First-principles data

crystal; space group; method; result; expt.
Y2CS; P63/mmc; r²SCAN; calculated Eg 0.34 eV; -
chromium(III) fluoride; R-3c; r2SCAN+U; ρ 3.86 g cm⁻³; density 3.78 g/cm³ (specific gravity, anhydrous)
Bi3SbO7; P-1; an optimally tuned hybrid (PBE-based); "optimally tuned short-range exact-exchange fraction 21.3 %; WF spread Ω for the orbital used to tune the hybrid 1.09 Å²"; -
TlSbO3; R-3; full matrix elements in PBEsol, on HSE06's bands; hole mobility calculated with full matrix elements 22 cm²/Vs; -